Computed values

Formula  Space group  Method  Remark  Result
intermetallic RuCo₈  I4/mmm, #139  MACE-MPA-0 (machine-learned potential)  -  formation energy from the elements 0.1 eV/atom
Ta2CO  P4/mmm  TPSS  doubtful: it includes the strain energy of another functional's geometry  mixing enthalpy with respect to Fm3̄m TaC and Fm3̄m TaO -42.73 meV atom⁻¹